First-principles data

- NbIrCo intermetallic in P63/mmc, no. 194, +3.6% [11-20] uniaxial strain, lateral dimensions fixed: PBEsol N(E) within ~0.2 eV of EF 0.814 states/eV per atom, elastic strain energy 24.68 meV/atom, uniaxial stress σ (positive in tension) 15.45 GPa
- Fe2Ga2S5 (iron gallium sulfide) in P-3m1, no. 164, ε_[11-20] = -1.2%, uniaxial: rMS-RPBEl (remark: not the ground state) N(E) within ~0.2 eV of EF 0.223 states/eV per atom, near-EF spin polarization -18.86 %, highest spin moment of any atom 3.480 μ_B
- LaAuSi (lanthanum gold silicide) in Pmmm, no. 47, using the LaZnSi cell parameters: r2SCAN N(E) within ~0.2 eV of EF 0.483 states/eV per atom, intraband plasma frequency ωp (isotropic average) 3.746 eV, directionally averaged resistivity–mean free path product 19.04 10⁻¹⁶ Ω m²
- V3TaRu2 intermetallic in P4/mmm, no. 123: SG4 N(E) within ~0.2 eV of EF 1.161 states/eV per atom